Formula  Case  Theory  Remark  Electric flux density D at mid-thickness of the film [μC/cm²]
a shorted capacitor of wurtzite ZnO (0001) between N-ended HfN(111) electrodes  8 cation planes thick, rock-salt HfN strained to fit the film, abrupt single-domain model  r2SCAN+rVV10  not checked against measurements; an electrode reconstructed; sensitive to the k-mesh; carriers spilled into the film in r2SCAN+rVV10, so barriers and fields reflect a pinned band edge, not the interface  89.8